| Crystal | Space group | Case | Theory | Remark | Result |
|---|---|---|---|---|---|
| Pb3SnRu2O9 | P4/mmm | -2% biaxial strain in the (100) plane | DFT (PBEsol) | - | net magnetization 0.22 Bohr magnetons per atom |
| AgCo2Ni | P4mm | at the lattice parameters of FeCo2Ni | revTPSS | - | net magnetization 0.94 Bohr magnetons per atom |
| Fe6GaSn | P-6m2 | no spin | r2SCAN meta-GGA | - | calculated E_gap 0.00 eV |
| silver (Ag) | Im-3m | - | DFT (PBEsol) | doubtful | N(E) within ~0.2 eV of EF 0.281 states/eV per atom |